Computed values

SiC: 4H-SiC with 1 Al and 3 C added, and 3 Si removed, structure dd85b5
functional: PBEsol
energy relative to the starting structure: -13.09 eV

Si: the Si(001) surface with 4 O and 1 H added, structure 9b4cf2
functional: r²SCAN
energy relative to the starting structure: -0.17 eV

BN: monolayer hexagonal BN with 1 Al and 4 C added, and 1 B removed, structure c3703b
functional: r²SCAN
energy relative to the starting structure: -1.41 eV

SiO2: α-quartz with 2 O added, structure 66b736
functional: PBEsol
energy relative to the starting structure: -2.28 eV

Al2O3: α-Al2O3 with 1 C, 1 N and 1 O added, and 2 Al removed, in charge state −1, structure 85f333
functional: PBEsol
energy relative to the starting structure: 0.64 eV

HfO2: monoclinic HfO2 with 1 F and 2 H added, in charge state +1, structure b81dc5
functional: PBEsol
energy relative to the starting structure: -0.66 eV

MoTe2: monolayer MoTe2 with 1 N, 1 O and 1 H added, and 1 Mo removed, structure 3fc72f
functional: PBEsol
energy relative to the starting structure: 0.23 eV

In2O3: In2O3 with 4 O added, in charge state −2, structure 9fc559
functional: PBEsol
energy relative to the starting structure: 0.36 eV

InSe: monolayer InSe with 2 O added and 1 Se removed, structure c6179b
functional: PBEsol
energy relative to the starting structure: -0.72 eV

Ge: the Ge(001) surface with 3 P and 3 H added, structure ea8946
functional: PBEsol
energy relative to the starting structure: 0.05 eV

MoS2: monolayer MoS2 with 2 O and 2 H added, and 2 S removed, structure a37dbb
functional: PBEsol
energy relative to the starting structure: -3.02 eV

GaN: GaN with 1 In, 2 N and 1 Si added, and 2 Ga removed, in charge state +1, structure fcb31e
functional: PBEsol
energy relative to the starting structure: -0.43 eV

Ru: the Ru(0001) surface with 1 Cl, 1 O and 2 H added, structure 5d933b
functional: PBEsol
energy relative to the starting structure: 0.37 eV